Computed values

wurtzite-stannite Cu2ZnGeS4 [No. 31] by r2SCAN meta-GGA → κ_lat along the a axis at 300 K from the phonon Boltzmann equation in r2SCAN 8.95 W/(m K), κ_L along b at 300 K (r2SCAN, phonon BTE) 7.57 W/(m K), κ_L along c at 300 K (r2SCAN-BTE) 9.20 W/(m K), thermal-conductivity-weighted median phonon mean free path at 300 K from r2SCAN BTE calculations 172.6 nm, directionally averaged lattice thermal conductivity κ_l at 300 K for a monoisotopic composition (Peierls–Boltzmann equation, r2SCAN) 8.67 W/(m K), τ_4ph⁻¹/τ_tot⁻¹ for heat-carrying modes (r2SCAN-BTE, T = 300 K) 13.9 %
Sr(N3)2 [No. 70] by r2SCAN meta-GGA → κ_lat along the a axis at 300 K from the phonon Boltzmann equation in r2SCAN 1.60 W/(m K), κ_L along b at 300 K (r2SCAN, phonon BTE) 1.88 W/(m K), κ_L along c at 300 K (r2SCAN-BTE) 1.24 W/(m K), thermal-conductivity-weighted median phonon mean free path at 300 K from r2SCAN BTE calculations 10.1 nm, directionally averaged lattice thermal conductivity κ_l at 300 K for a monoisotopic composition (Peierls–Boltzmann equation, r2SCAN) 1.58 W/(m K), τ_4ph⁻¹/τ_tot⁻¹ for heat-carrying modes (r2SCAN-BTE, T = 300 K) 46.5 %
Ba2Ta2O7 [No. 63] by r2SCAN+rVV10 → computed electronic band gap 3.39 eV
BeAl2SiN4 [No. 121] by strained cells' levels (r2SCAN, without spin-orbit coupling) → hole deformation potential 2.5 eV
Zr3IrN [No. 63] by r2SCAN meta-GGA → formation energy from the elements -1.27 eV/atom
CaZn [No. 63] by r2SCAN, from the optical spectrum → free-carrier plasma energy 5.12 eV
Pr3Cu4Si4 [No. 71] by r2SCAN meta-GGA → mass per unit volume 6.46 g/cc, formation energy with respect to competing phases 76 meV/atom, total DOS at the Fermi energy 0.23 per eV per atom
RbBi2 [No. 227] by r2SCAN+rVV10 → elastic shear modulus 11 GPa, Young's modulus E 29 GPa
FeSbO4 [No. 65] by r2SCAN+U (remark: without scattering by spins) → κ_ph,a (300 K, r2SCAN+U BTE) 27.38 W/(m K), b-axis lattice thermal conductivity κ_l at T = 300 K from Boltzmann transport theory at the r²SCAN+U level 18.63 W/(m K), c-axis lattice thermal conductivity at 300 K from the Boltzmann transport equation with r2SCAN+U 42.26 W/(m K), largest eigenvalue of κ_lat (r2SCAN+U, phonon BTE, T = 300 K) 42.26 W/(m K), average lattice thermal conductivity of the isotopically pure crystal at 300 K (BTE, r2SCAN+U) 29.64 W/(m K)
stannite-type Cu2CdSiTe4 by Boltzmann equation in r2SCAN+rVV10 → coherence fraction κ_C/(κ_P + κ_C) at 300 K from r2SCAN BTE calculations 1.94 %, highest-to-lowest directional ratio of lattice thermal conductivity κ_l at 300 K obtained by solving the BTE with r2SCAN force constants 1.28, worst-direction phonon thermal conductivity k_ph at 300 K (Boltzmann transport, r2SCAN) 4.25 W/(m K), average phonon linewidth-to-frequency ratio at 300 K from the Boltzmann transport equation with r2SCAN 1.57 %, Tr(κ_L)/3 at 300 K from DFT (r2SCAN) and the Boltzmann transport equation 5.04 W/(m K)
SrTi2Nb2O6 [P4/mmm] by Boltzmann equation in r2SCAN (remark: without scattering by electrons; metallic, and in good metals electrons carry most of the heat; the lattice part leaves out scattering by electrons, so may be too high) → highest-to-lowest directional ratio of lattice thermal conductivity κ_l at 300 K obtained by solving the BTE with r2SCAN force constants 1.83, worst-direction phonon thermal conductivity k_ph at 300 K (Boltzmann transport, r2SCAN) 3.43 W/(m K), lattice thermal conductivity (κ_xx + κ_yy + κ_zz)/3 at 300 K in r2SCAN 5.34 W/(m K)
YInSe2 [No. 166] by Boltzmann equation in r2SCAN+rVV10 → average phonon linewidth-to-frequency ratio at 300 K from the Boltzmann transport equation with r2SCAN 9.46 %
Tl2P2S6 [No. 71] by Boltzmann equation in r2SCAN+rVV10 → coherence fraction κ_C/(κ_P + κ_C) at 300 K from r2SCAN BTE calculations 22.54 %, highest-to-lowest directional ratio of lattice thermal conductivity κ_l at 300 K obtained by solving the BTE with r2SCAN force constants 1.44, worst-direction phonon thermal conductivity k_ph at 300 K (Boltzmann transport, r2SCAN) 0.37 W/(m K), average phonon linewidth-to-frequency ratio at 300 K from the Boltzmann transport equation with r2SCAN 7.38 %, Tr(κ_L)/3 at 300 K from DFT (r2SCAN) and the Boltzmann transport equation 0.46 W/(m K)
zinc-blende BeTe by r2SCAN's bands fitted to HSE06's (with spin-orbit coupling) → band gap used in the calculation (HSE06 with spin-orbit coupling) 2.36 eV
NbMoTe4 [No. 187] by optB86b-vdW → net spin moment 0.00 μ_B/atom
CuIn2AsTe2 [No. 119] by r2SCAN+rVV10 → mass per unit volume 5.90 g/cc, formation energy with respect to competing phases 2 meV/atom, atomisation energy per atom 3.25 eV/atom